Q: What does DFT-LDA give for C₂H₆N₄Se₂ (P2₁/c, No. 14) (P = 4.5 GPa)?
A: The average electron effective mass is 1.83 m0.